Calculated properties

Crystal & Case & Method & Remark & Binding energy (positive if bound) relative to a free H atom and a free OH radical (charge 0 before and after) [eV] & Binding energy (positive if bound) relative to a free H atom and a free OH radical (Fermi level at the VBM of Si) [eV] & Binding energy (positive if bound) relative to a free H atom and a free OH radical (Fermi level at mid-gap of Si) [eV] & Binding energy (positive if bound) relative to a free H atom and a free OH radical (Fermi level at the CBM of Si) [eV] \\
\hline
regular Si-Si bond with added H and OH near the interface of Si4O5N2 on Si(001) & 1.0 Å into the Si from interface 1 & DFT-r2SCAN & one site in one model; a lower structure may be missing; not checked against measurements & 6.06 & 6.06 & 6.06 & 6.06 \\